Simulation summary

beta-trisilicon tetranitride, interstitial hydrogen (H$_{i}$), total magnetic moment 0 μB for q = +1 and 1 μB for q = 0, metastable configuration at q = 0 | DD-r²SCAN (remark: one charge is never the lowest (negative U); such barriers missed their lab check, and real ones can be far lower) | classical capture barrier from the configuration-coordinate curves (hole capture at charge 0): 2.01 eV
alpha-quartz SiO2 (space group P3221), F on O's site, net spin 1 μB at charge 0 and 0 μB at charge -1, in a metastable form at charge 0 | HISS (remark: one charge is never the lowest (negative U); it has rearranged away from the named sites; one vibration describes it poorly; from an extrapolated curve; such barriers missed their lab check, and real ones can be far lower) | classical capture barrier from the configuration-coordinate curves (hole capture at charge -1): 1.50 eV
beta-gallium sesquioxide, chromium-on-gallium substitution (CrGa), Ga site surrounded by 6 O atoms averaging 2.00 Å away, m$_{tot}$(q = +2) = 1 μB, m$_{tot}$(q = +1) = 2 μB, q = +2 not in its ground-state configuration | DD-r²SCAN (remark: may be a broken-symmetry spin state; the carrier changes its orbital on the way; from an extrapolated curve; such barriers missed their lab check, and real ones can be far lower) | classical capture barrier from the configuration-coordinate curves (electron capture at charge +2): 1.33 eV
CuAu-I ordered InGaAs2 (space group P-4m2), technetium atom occupying a gallium lattice site, spin magnetic moments of 1 and 0 μB in charge states +1 and 0, respectively | HSE06 (remark: such barriers missed their lab check, and real ones can be far lower) | classical capture barrier from the configuration-coordinate curves (electron capture at charge +1): 0.27 eV | Marcus capture barrier (electron capture at charge +1): 0.30 eV | classical capture barrier from the configuration-coordinate curves (hole capture at charge 0): 0.12 eV | Marcus capture barrier (hole capture at charge 0): 0.11 eV